Calculated properties

- gold (Fm-3m), [111] tensile deformation with full transverse and shear relaxation: DFT-r2SCAN (remark: past the first instability in r2SCAN) length of the most stretched Au–Au bond at 7.5% tensile strain 3.042 Å, length of the most stretched Au–Au bond at 10% tensile strain 3.087 Å, length of the most stretched Au–Au bond at 12.5% tensile strain 3.133 Å, length of the most stretched Au–Au bond at 15% tensile strain 3.181 Å, length of the most stretched Au–Au bond at 16.7% tensile strain 3.214 Å, length of the most stretched Au–Au bond at 17.5% tensile strain 3.229 Å